1. trigonal La3In2Ga (space group P-3m1, no. 164), uniaxially strained by +1.5% along [11-20]: HSE06 hybrid DFT calculated bandgap energy 0.00 eV
2. tetragonal Ti4Co2AlGa5 (space group I4mm, no. 107): PET-OMat-S (machine-learned potential) aggregate shear-wave velocity VS 3.240 km/s, Debye temperature from elastic constants 439.8 K
3. trigonal SnPtS2Se2 (space group P-3m1, no. 164): r²SCAN+D3(BJ) (remark: without LO-TO splitting) highest phonon wavenumber at q = 0 (without LO–TO splitting) 344 1/cm
4. Cr3Si (space group Fm-3m): PBEsol+DMFT largest lasting magnetic moment of any d shell in the paramagnetic regime 0.651 μ_B, largest instantaneous d-shell moment m_inst 2.116 μ_B, quasiparticle mass enhancement 1/Z 1.649
5. monoclinic FeOsC8O8 (space group C2/m, no. 12): r2SCAN meta-GGA (remark: doubtful) conduction-band effective mass 1.99 mₑ
6. monoclinic Zr2TiS5Se (space group Cm, no. 8): rVV10 calculated bandgap energy 0.40 eV
7. tetragonal Co2Cu2Al (space group I4/mmm, no. 139): MS0 (remark: doubtful: it includes the strain energy of another functional's geometry) ΔEf -0.20 eV/atom
8. orthorhombic FeCoNiZnN (space group Pmmm, no. 47): DFT (PBEsol) volume per atom 10.2 Å³/atom
9. orthorhombic CuBSSe (space group I212121, no. 24): DFT (PBEsol) (remark: without LO-TO splitting) highest phonon wavenumber at q = 0 (without LO–TO splitting) 638 1/cm
10. trigonal Sn2Ge7Si3 (space group P3m1, no. 156): r2SCAN meta-GGA unit-cell parameter a 4.060 Å, cell parameter along the c axis 20.16 Å, density ρ 4.790 g/cc, nearest-neighbor distance averaged over all atoms 2.455 Å
11. InSe (space group I4/mmm): r²SCAN+D3(BJ) N(E) within ~0.2 eV of EF 0.063 states/eV per atom, structural energy difference relative to the R3m form 46.78 meV per atom
12. tetragonal ZrNbGa2Sb2 (space group P4mm, no. 99): rev-vdW-DF2 N(E) within ~0.2 eV of EF 0.618 states/eV per atom